Computed values

- β-Si3N4 [P63/m], B on Si's site next to a vacancy of N, charge -1, spin 1/2, on the N site with 3 Si at a mean 1.73 Å, about Cs symmetry, nucleus: N with 3 Si at 1.71 to 1.81 Å, 1.81 Å from the atom with the most spin, mean of 2 alike: HSE06 hybrid DFT (remark: this charge is never the stable one) principal ¹⁴N hyperfine value (smallest in size) 8.46 MHz, principal ¹⁴N hyperfine value (middle in size) 8.74 MHz, principal ¹⁴N hyperfine value (largest in size) 10.3 MHz, core-polarization part of the isotropic ¹⁴N hyperfine coupling -0.10 MHz